H interstitial close to the Ge(111)/GeO<sub>2</sub> interface (site in a-GeO<sub>2</sub> at 1.2 Å from interface no. 1, coordinated by 1 O in the +1 state and by 1 O in the -1 state) was studied in DFT (r2SCAN) (remark: one site in one model; one charge is only metastable; the H stays a proton, with its electrons on the stack's own atoms; the same calculation in HSE06 missed its lab check), where its E(+1/0) − E<sub>V</sub>, with E<sub>V</sub> of Ge equals 0.41 eV and its E(+1/-1) − E<sub>V</sub>, with E<sub>V</sub> of Ge equals 0.31 eV.